r2SCAN predicts that V5W3 (space group Cmmm) has a density of states at the Fermi level with spin-orbit coupling of 1.11 per eV per atom and an E_coh (SOC) of 5.79 eV atom⁻¹.